DFT results

We ran r²SCAN+U shifted to the HSE06 gap on MgFeScO4 in Imma, no. 74 and found that its photon energy at which the direct absorption coefficient reaches 1 μm⁻¹ is 4.38 eV, its calculated blueshift of the absorption onset from the bandgap is 0.14 eV, its photon energy at which the direct absorption coefficient reaches 10 μm⁻¹ is 4.65 eV, its direct-transition absorption coefficient α(589 nm) is 0.00 per μm and its ideal PCE at 0.5 μm absorber thickness (direct transitions only) is 0.0 %.

We ran r²SCAN+rVV10 shifted to the HSE06 gap on Cs2RbTl3Cl6 in C2/m, no. 12 and found that its photon energy at which the direct absorption coefficient reaches 1 μm⁻¹ is 4.78 eV, its calculated blueshift of the absorption onset from the bandgap is 0.37 eV, its photon energy at which the direct absorption coefficient reaches 10 μm⁻¹ is 5.22 eV, its direct-transition absorption coefficient α(589 nm) is 0.00 per μm and its ideal PCE at 0.5 μm absorber thickness (direct transitions only) is 0.0 %.

We ran r²SCAN+rVV10 shifted to the HSE06 gap on C11H14N2O5 in P2_1, no. 4 and found that its photon energy at which the direct absorption coefficient reaches 1 μm⁻¹ is 4.83 eV, its calculated blueshift of the absorption onset from the bandgap is 0.08 eV, its photon energy at which the direct absorption coefficient reaches 10 μm⁻¹ is 4.83 eV, its direct-transition absorption coefficient α(589 nm) is 0.00 per μm and its ideal PCE at 0.5 μm absorber thickness (direct transitions only) is 0.0 %.

We ran r²SCAN+rVV10 shifted to the HSE06 gap on C16H20BrN in P2_1, no. 4 and found that its photon energy at which the direct absorption coefficient reaches 1 μm⁻¹ is 4.49 eV, its calculated blueshift of the absorption onset from the bandgap is 0.01 eV, its photon energy at which the direct absorption coefficient reaches 10 μm⁻¹ is 4.54 eV, its direct-transition absorption coefficient α(589 nm) is 0.00 per μm and its ideal PCE at 0.5 μm absorber thickness (direct transitions only) is 0.0 %.

When Mg8Mn3O11 in R-3m is calculated with r²SCAN+U shifted to the HSE06 gap, the photon energy at which the direct absorption coefficient reaches 1 μm⁻¹ is 5.07 eV, the calculated blueshift of the absorption onset from the bandgap is 0.96 eV, the photon energy at which the direct absorption coefficient reaches 10 μm⁻¹ is 6.08 eV, the direct-transition absorption coefficient α(589 nm) is 0.00 per μm and the ideal PCE at 0.5 μm absorber thickness (direct transitions only) is 0.0 %.

When C12H12CoN8O2 in P2_1/c, no. 14 is calculated with r²SCAN+rVV10 shifted to the HSE06 gap, the photon energy at which the direct absorption coefficient reaches 1 μm⁻¹ is 3.60 eV, the calculated blueshift of the absorption onset from the bandgap is 0.07 eV, the photon energy at which the direct absorption coefficient reaches 10 μm⁻¹ is 4.27 eV, the direct-transition absorption coefficient α(589 nm) is 0.00 per μm and the ideal PCE at 0.5 μm absorber thickness (direct transitions only) is 0.7 %.

We ran r²SCAN shifted to the HSE06 gap on Sr(AsF6)2 in I-42d, no. 122 and found that its photon energy at which the direct absorption coefficient reaches 1 μm⁻¹ is 8.75 eV, its calculated blueshift of the absorption onset from the bandgap is 0.49 eV, its photon energy at which the direct absorption coefficient reaches 10 μm⁻¹ is 9.13 eV, its direct-transition absorption coefficient α(589 nm) is 0.00 per μm and its ideal PCE at 0.5 μm absorber thickness (direct transitions only) is 0.0 %.

When C15H16N4O in P-1 is calculated with r²SCAN+rVV10 shifted to the HSE06 gap, the photon energy at which the direct absorption coefficient reaches 1 μm⁻¹ is 4.06 eV, the calculated blueshift of the absorption onset from the bandgap is 0.00 eV, the photon energy at which the direct absorption coefficient reaches 10 μm⁻¹ is 4.11 eV, the direct-transition absorption coefficient α(589 nm) is 0.00 per μm and the ideal PCE at 0.5 μm absorber thickness (direct transitions only) is 0.0 %.

When RbSc(SeO3)(SeO4) in R-3m, no. 166 is calculated with r²SCAN shifted to the HSE06 gap, the photon energy at which the direct absorption coefficient reaches 1 μm⁻¹ is 5.75 eV, the calculated blueshift of the absorption onset from the bandgap is 0.20 eV, the photon energy at which the direct absorption coefficient reaches 10 μm⁻¹ is 6.43 eV, the direct-transition absorption coefficient α(589 nm) is 0.00 per μm and the ideal PCE at 0.5 μm absorber thickness (direct transitions only) is 0.0 %.

We ran r²SCAN+U shifted to the HSE06 gap on Ac3Be2CrO8 in P-3m1 and found that its photon energy at which the direct absorption coefficient reaches 1 μm⁻¹ is 5.56 eV, its calculated blueshift of the absorption onset from the bandgap is 0.35 eV, its photon energy at which the direct absorption coefficient reaches 10 μm⁻¹ is 5.96 eV, its direct-transition absorption coefficient α(589 nm) is 0.00 per μm and its ideal PCE at 0.5 μm absorber thickness (direct transitions only) is 0.0 %.

We ran r²SCAN+rVV10 shifted to the HSE06 gap on Cs2PdBr3Cl in Amm2 and found that its photon energy at which the direct absorption coefficient reaches 1 μm⁻¹ is 3.68 eV, its calculated blueshift of the absorption onset from the bandgap is 0.82 eV, its photon energy at which the direct absorption coefficient reaches 10 μm⁻¹ is 3.91 eV, its direct-transition absorption coefficient α(589 nm) is 0.00 per μm and its ideal PCE at 0.5 μm absorber thickness (direct transitions only) is 1.0 %.

When ZrP2O6F2 in P-3m1 is calculated with r²SCAN+rVV10 shifted to the HSE06 gap, the photon energy at which the direct absorption coefficient reaches 1 μm⁻¹ is 6.59 eV, the calculated blueshift of the absorption onset from the bandgap is 0.59 eV, the photon energy at which the direct absorption coefficient reaches 10 μm⁻¹ is 6.88 eV, the direct-transition absorption coefficient α(589 nm) is 0.00 per μm and the ideal PCE at 0.5 μm absorber thickness (direct transitions only) is 0.0 %.

When BaAlF5 in C2/c, no. 15 is calculated with r²SCAN shifted to the HSE06 gap, the photon energy at which the direct absorption coefficient reaches 1 μm⁻¹ is 9.54 eV, the calculated blueshift of the absorption onset from the bandgap is 0.42 eV, the photon energy at which the direct absorption coefficient reaches 10 μm⁻¹ is 10.50 eV, the direct-transition absorption coefficient α(589 nm) is 0.00 per μm and the ideal PCE at 0.5 μm absorber thickness (direct transitions only) is 0.0 %.

We ran r²SCAN shifted to the HSE06 gap+SOC on Ag3PoF7 in Cm, no. 8 and found that its photon energy at which the direct absorption coefficient reaches 1 μm⁻¹ is 3.79 eV, its calculated blueshift of the absorption onset from the bandgap is 0.10 eV, its photon energy at which the direct absorption coefficient reaches 10 μm⁻¹ is 4.17 eV, its direct-transition absorption coefficient α(589 nm) is 0.00 per μm and its ideal PCE at 0.5 μm absorber thickness (direct transitions only) is 0.3 %.

We ran r²SCAN+U shifted to the HSE06 gap on Li2CoF4 in C2/m, no. 12 and found that its photon energy at which the direct absorption coefficient reaches 1 μm⁻¹ is 6.54 eV, its calculated blueshift of the absorption onset from the bandgap is 1.61 eV, its photon energy at which the direct absorption coefficient reaches 10 μm⁻¹ is 8.08 eV, its direct-transition absorption coefficient α(589 nm) is 0.00 per μm and its ideal PCE at 0.5 μm absorber thickness (direct transitions only) is 0.0 %.

When SrPd(SeO3)2 in C2/c, no. 15 is calculated with r²SCAN shifted to the HSE06 gap, the photon energy at which the direct absorption coefficient reaches 1 μm⁻¹ is 3.90 eV, the calculated blueshift of the absorption onset from the bandgap is 0.56 eV, the photon energy at which the direct absorption coefficient reaches 10 μm⁻¹ is 5.45 eV, the direct-transition absorption coefficient α(589 nm) is 0.00 per μm and the ideal PCE at 0.5 μm absorber thickness (direct transitions only) is 0.3 %.

We ran r²SCAN+rVV10 shifted to the HSE06 gap on P2S3 in Pmn2_1, no. 31 and found that its photon energy at which the direct absorption coefficient reaches 1 μm⁻¹ is 3.30 eV, its calculated blueshift of the absorption onset from the bandgap is 0.11 eV, its photon energy at which the direct absorption coefficient reaches 10 μm⁻¹ is 3.63 eV, its direct-transition absorption coefficient α(589 nm) is 0.00 per μm and its ideal PCE at 0.5 μm absorber thickness (direct transitions only) is 2.2 %.

We ran r²SCAN shifted to the HSE06 gap on Nd3SbO7 in Cmcm (remark: 4f levels left out) and found that its photon energy at which the direct absorption coefficient reaches 1 μm⁻¹ is 5.15 eV, its calculated blueshift of the absorption onset from the bandgap is 0.53 eV, its photon energy at which the direct absorption coefficient reaches 10 μm⁻¹ is 5.95 eV, its direct-transition absorption coefficient α(589 nm) is 0.00 per μm and its ideal PCE at 0.5 μm absorber thickness (direct transitions only) is 0.0 %.

We ran r²SCAN shifted to the HSE06 gap on KNa2ZrF8 in P2/m, no. 10 and found that its photon energy at which the direct absorption coefficient reaches 1 μm⁻¹ is 4.24 eV, its calculated blueshift of the absorption onset from the bandgap is 0.00 eV, its photon energy at which the direct absorption coefficient reaches 10 μm⁻¹ is 4.26 eV, its direct-transition absorption coefficient α(589 nm) is 0.00 per μm and its ideal PCE at 0.5 μm absorber thickness (direct transitions only) is 0.0 %.

When UH2I2Cl2 in C2/m, no. 12 is calculated with r²SCAN+rVV10 shifted to the HSE06 gap, the photon energy at which the direct absorption coefficient reaches 1 μm⁻¹ is 3.23 eV, the calculated blueshift of the absorption onset from the bandgap is 0.23 eV, the photon energy at which the direct absorption coefficient reaches 10 μm⁻¹ is 3.70 eV, the direct-transition absorption coefficient α(589 nm) is 0.00 per μm and the ideal PCE at 0.5 μm absorber thickness (direct transitions only) is 2.2 %.

We ran r²SCAN+rVV10 shifted to the HSE06 gap on CdPdH2F8 in C2/m, no. 12 and found that its photon energy at which the direct absorption coefficient reaches 1 μm⁻¹ is 4.84 eV, its calculated blueshift of the absorption onset from the bandgap is 0.71 eV, its photon energy at which the direct absorption coefficient reaches 10 μm⁻¹ is 5.73 eV, its direct-transition absorption coefficient α(589 nm) is 0.00 per μm and its ideal PCE at 0.5 μm absorber thickness (direct transitions only) is 0.0 %.

We ran r²SCAN+U shifted to the HSE06 gap on Cs2NiSF6 in I4/mmm, no. 139 and found that its photon energy at which the direct absorption coefficient reaches 1 μm⁻¹ is 4.40 eV, its calculated blueshift of the absorption onset from the bandgap is 0.32 eV, its photon energy at which the direct absorption coefficient reaches 10 μm⁻¹ is 5.31 eV, its direct-transition absorption coefficient α(589 nm) is 0.00 per μm and its ideal PCE at 0.5 μm absorber thickness (direct transitions only) is 0.0 %.

We ran r²SCAN+U shifted to the HSE06 gap on Ce(HCO2)3 in R3m and found that its photon energy at which the direct absorption coefficient reaches 1 μm⁻¹ is 4.41 eV, its calculated blueshift of the absorption onset from the bandgap is 0.08 eV, its photon energy at which the direct absorption coefficient reaches 10 μm⁻¹ is 7.35 eV, its direct-transition absorption coefficient α(589 nm) is 0.00 per μm and its ideal PCE at 0.5 μm absorber thickness (direct transitions only) is 0.0 %.

When Li4GaRh3O8 in R-3m, no. 166 is calculated with r²SCAN shifted to the HSE06 gap, the photon energy at which the direct absorption coefficient reaches 1 μm⁻¹ is 3.59 eV, the calculated blueshift of the absorption onset from the bandgap is 0.22 eV, the photon energy at which the direct absorption coefficient reaches 10 μm⁻¹ is 3.79 eV, the direct-transition absorption coefficient α(589 nm) is 0.00 per μm and the ideal PCE at 0.5 μm absorber thickness (direct transitions only) is 1.0 %.

When Na2Cu3Ge4O12 in P-1, no. 2 is calculated with r²SCAN shifted to the HSE06 gap, the photon energy at which the direct absorption coefficient reaches 1 μm⁻¹ is 3.96 eV, the calculated blueshift of the absorption onset from the bandgap is 0.06 eV, the photon energy at which the direct absorption coefficient reaches 10 μm⁻¹ is 4.25 eV, the direct-transition absorption coefficient α(589 nm) is 0.00 per μm and the ideal PCE at 0.5 μm absorber thickness (direct transitions only) is 0.0 %.

When C10H14CuN2O6Se in P-1, no. 2 is calculated with r²SCAN+rVV10 shifted to the HSE06 gap, the photon energy at which the direct absorption coefficient reaches 1 μm⁻¹ is 3.46 eV, the calculated blueshift of the absorption onset from the bandgap is 0.01 eV, the photon energy at which the direct absorption coefficient reaches 10 μm⁻¹ is 4.64 eV, the direct-transition absorption coefficient α(589 nm) is 0.00 per μm and the ideal PCE at 0.5 μm absorber thickness (direct transitions only) is 0.4 %.

We ran r²SCAN+U shifted to the HSE06 gap on VSb2O5 in Pnma and found that its photon energy at which the direct absorption coefficient reaches 1 μm⁻¹ is 3.73 eV, its calculated blueshift of the absorption onset from the bandgap is 0.11 eV, its photon energy at which the direct absorption coefficient reaches 10 μm⁻¹ is 4.78 eV, its direct-transition absorption coefficient α(589 nm) is 0.00 per μm and its ideal PCE at 0.5 μm absorber thickness (direct transitions only) is 0.5 %.

We ran r²SCAN+rVV10 shifted to the HSE06 gap on KLiAl2Cl8 in R-3, no. 148 and found that its photon energy at which the direct absorption coefficient reaches 1 μm⁻¹ is 7.07 eV, its calculated blueshift of the absorption onset from the bandgap is 0.12 eV, its photon energy at which the direct absorption coefficient reaches 10 μm⁻¹ is 7.83 eV, its direct-transition absorption coefficient α(589 nm) is 0.00 per μm and its ideal PCE at 0.5 μm absorber thickness (direct transitions only) is 0.0 %.

We ran r²SCAN+U+rVV10 shifted to the HSE06 gap on LiMnInBr4 in P2_1/m, no. 11 and found that its photon energy at which the direct absorption coefficient reaches 1 μm⁻¹ is 4.17 eV, its calculated blueshift of the absorption onset from the bandgap is 0.11 eV, its photon energy at which the direct absorption coefficient reaches 10 μm⁻¹ is 4.37 eV, its direct-transition absorption coefficient α(589 nm) is 0.00 per μm and its ideal PCE at 0.5 μm absorber thickness (direct transitions only) is 0.0 %.

When BaCuCr2O8 in P-1, no. 2 is calculated with r²SCAN shifted to the HSE06 gap, the photon energy at which the direct absorption coefficient reaches 1 μm⁻¹ is 3.24 eV, the calculated blueshift of the absorption onset from the bandgap is 0.07 eV, the photon energy at which the direct absorption coefficient reaches 10 μm⁻¹ is 4.31 eV, the direct-transition absorption coefficient α(589 nm) is 0.00 per μm and the ideal PCE at 0.5 μm absorber thickness (direct transitions only) is 1.8 %.

When Be3(AsO4)2 in C2/c, no. 15 is calculated with r²SCAN shifted to the HSE06 gap, the photon energy at which the direct absorption coefficient reaches 1 μm⁻¹ is 6.68 eV, the calculated blueshift of the absorption onset from the bandgap is 0.25 eV, the photon energy at which the direct absorption coefficient reaches 10 μm⁻¹ is 7.29 eV, the direct-transition absorption coefficient α(589 nm) is 0.00 per μm and the ideal PCE at 0.5 μm absorber thickness (direct transitions only) is 0.0 %.

We ran r²SCAN+rVV10 shifted to the HSE06 gap on C12H13CdCl2N5 in P-1, no. 2 and found that its photon energy at which the direct absorption coefficient reaches 1 μm⁻¹ is 4.19 eV, its calculated blueshift of the absorption onset from the bandgap is 0.14 eV, its photon energy at which the direct absorption coefficient reaches 10 μm⁻¹ is 4.48 eV, its direct-transition absorption coefficient α(589 nm) is 0.00 per μm and its ideal PCE at 0.5 μm absorber thickness (direct transitions only) is 0.0 %.